## CsRbCu2Cl6 in P2/c
r²SCAN+rVV10 results
average volume per atom: 25.6 Å³/atom

## LiCoGa2 in Fm-3m
PBE results
average volume per atom: 12.7 Å³/atom